B3LYP-D4/C-PCM with 12 explicit outer waters gives aqueous [ZnF2(H2O)4] (octahedral, singlet) an av. Zn–F bond distance of 2.080 Å, a mean Zn–O(H2O) bond length of 2.141 Å, a count of donated hydrogen bonds to outer-sphere water of 7 and a count of accepted hydrogen bonds from outer-sphere water of 7.
B3LYP-D4/C-PCM with 12 explicit outer waters predicts that [ZnF3(H2O)2]⁻ dissolved in water (trigonal bipyramidal, singlet) has an av. Zn–F bond distance of 1.983 Å, a mean Zn–O(H2O) bond length of 2.131 Å, a count of donated hydrogen bonds to outer-sphere water of 4 and a count of accepted hydrogen bonds from outer-sphere water of 8.